First-principles data

[r2SCAN] Ta5Mn (P4/mmm), (001) surface, ending in Ta over Mn and, on the other side, ending in Ta over Ta and Ta: γ_avg = 3.01 J/m2, mean tensile surface stress τ (in-plane average) = 2.9 N/m